{"formula": "Pb2CsF5", "sg": "#139", "case": "ε_[100] = -1.6%, uniaxial", "xc": "WC", "strain energy [meV/atom]": 1.057, "uniaxial stress (tension positive) [GPa]": -1.085}
{"formula": "LiNaSe", "sg": "#131", "xc": "PET-MAD-S 1.6 (machine-learned potential)", "Voigt–Reuss–Hill shear modulus [GPa]": 14.07, "E_VRH [GPa]": 36.42, "elastic tensor component C11 [GPa]": 54.04, "elastic tensor component C12 [GPa]": 17.71, "elastic tensor component C13 [GPa]": 16.77, "elastic tensor component C33 [GPa]": 54.68}